Calculated properties

a-GeSe, reaction Ge-Ge + CH3OH → Ge-OCH3 + H-Ge of one molecule with one Ge-Ge bond, site picked for a low transition state and a low product: 2.52 Å bond, attacked Ge coordinated by 3 Se and 1 Ge, leaving Ge coordinated by 2 Se and 2 Ge at 96°, 102°, 140° to the bond
functional: PBE0-D3(BJ) on r2SCAN+rVV10 geometries
remark: the same calculation in r2SCAN+rVV10 missed its lab check on reaction energies; a learned potential made the glass
E(product) − E(empty glass) − E(free molecule): 0.63 eV

reaction Ni(acac)* + H* → Ni* + Hacac* on Ni/Si-terminated NiSi(010) (axes b < a < c), Hacac: acetylacetone (enol), acac: acetylacetonate
functional: optB88-vdW//rev-vdW-DF2
remark: this method puts whole depositions too far uphill
ΔrE for separately adsorbed species: -0.31 eV

SiH2I2(a) → SiHI2(a) + H(a) on Si-terminated NiSi2(111) predosed to a coverage of 6.1 I atoms/nm², supercell area of 1.15 nm²
functional: optB88-vdW//rev-vdW-DF2
remark: not checked against measurements
ΔrE for separately adsorbed species: 0.20 eV

otherwise H-passivated Si(001)-(2 × 1) surface, reaction Br* + H* → HBr(g) (recombinative desorption) at facing atoms of two dimer rows (Si-Br and Ge-H), cell area 2.36 nm²
functional: RPBE//r2SCAN+rVV10
remark: not checked against measurements
energy of reaction including desorption of the gaseous product: 2.51 eV

reaction AlH* → Al* + H* on Al/Cu-terminated θ-CuAl2(101)
functional: r2SCAN+rVV10//rev-vdW-DF2
remark: this method puts whole depositions too far uphill
ΔrE for separately adsorbed species: -0.44 eV

surface reaction Ta(CH3)3(NH2)Cl2(ads) + H(ads) → Ta(CH3)2(NH2)Cl2(ads) + CH4(ads) on N-terminated ε-TaN(10-11)
functional: r2SCAN+rVV10//rev-vdW-DF2
remark: this method puts whole depositions too far uphill; a bond is so stretched that an adsorbate may be little more than its pieces; a pose with a barely broken bond is lower
ΔrE for separately adsorbed species: -1.41 eV

reaction Si3H8* + Cl* → SiH3SiH2SiH2* + HCl* on Si-terminated PtSi(011) (axes b < a < c) precovered with 6.3 Cl per nm², supercell area of 1.58 nm²
functional: r2SCAN+rVV10//rev-vdW-DF2
remark: not checked against measurements; the layer rearranges into a higher form than its reference, and a lower one may exist
ΔrE for separately adsorbed species: 0.15 eV

amorphous ZrF4, ligand transfer F* + Hhfac → hfac* + HF, which hands hfac to a top Zr atom (originally bonded to 6 F), 1.39 nm² supercell
functional: RPBE//r2SCAN+rVV10
remark: not checked against measurements; one site of one small amorphous model; other bonds change too
net reaction energy including product desorption, relative to the separated reactants: 1.28 eV
E_des(product): 0.15 eV

Co(PF3)2* dissociation into Co(PF3)* and PF3* on the Co/Si-terminated CoSi2(110) surface
functional: rev-vdW-DF2
remark: this method puts whole depositions too far uphill
ΔrE for separately adsorbed species: -1.62 eV

reaction (Cp)* → cyclo[CCHCHCHCH]* + H* on Si/Ti-terminated C54-TiSi2(131) (axes a < b < c)
functional: RPBE//rev-vdW-DF2
remark: not checked against measurements
ΔrE for separately adsorbed species: 0.32 eV

amorphous SiOCN with 11% H (modelled as Si40O40N18C10H14), reaction Si-N + H2S → Si-SH + H-N of one molecule with one Si-N bond, lowest found in a search over such bonds
functional: r2SCAN+rVV10
remark: this method missed its lab check on reaction energies; the glass is a bond-switching model
E(product) − E(empty glass) − E(free molecule): -0.75 eV

bare, siloxane-bridged (0001) surface of α-quartz SiO2, reaction SiH2(NEt2)2 → SiH2(NEt2)* + NEt2* (dissociative adsorption), cell area 1.44 nm²
functional: HSE06-D3(BJ)//r2SCAN+rVV10
remark: not checked against measurements; another bond may react more easily; may be largely strain
ΔE_rxn (separated reactants → product): 3.02 eV

SiH3CH3* → SiH2CH3* + H* over Si-terminated Mo3Si(110) in the presence of 3.0 CO per nm², supercell area of 1.35 nm²
functional: rev-vdW-DF2
remark: not checked against measurements
ΔrE for separately adsorbed species: -0.09 eV

H-terminated Si(111) (one H per surface Si atom), etch step (*Si)2SiI2 → the surface without it + SiI2(g) (SiI2 leaving; once the site has reacted with 1 HI), cell area 1.15 nm²
functional: RPBE//r2SCAN+rVV10
remark: r2SCAN+rVV10 missed its lab check on desorption
ΔE for the reaction giving separated products: 1.35 eV

a-SiO_x with x = 1.75 (simulation cell: Si40O70), reaction Si-O + HCl → Si-Cl + H-O of one molecule with one Si-O bond, at a typical Si–O–Si linkage of 137°, breaking bond 1.63 Å, target Si bonded to 4 O, leaving O to 2 Si
functional: r2SCAN+rVV10
remark: this method missed its lab check on reaction energies; the glass is a bond-switching model
E(product) − E(empty glass) − E(free molecule): 0.88 eV

hydroxylated monoclinic HfO2(-111), with 2.3 terminal OH, 2.3 bridging OH and 2.3 H2O per nm², reaction O-H* + MgCp2 → O-Mg(C5H5)* + CpH (first ligand exchange), 1.31 nm² cell
functional: rev-vdW-DF2//r2SCAN+rVV10
remark: not checked against measurements
overall reaction energy, from separated reactants to separated products: -1.30 eV
ΔE_rxn from the separated reactants to the adsorbed products, prior to desorption: -1.50 eV
energy required to desorb the gaseous product: 0.20 eV